r2SCAN+U predicts that K₂SrPuF₈ (space group I4̄m2) has a magnetization M of 0.33 μB per atom.
r²SCAN predicts that Sr5In2Ga (space group Pbam) has a magnetization M of 0.00 μB per atom.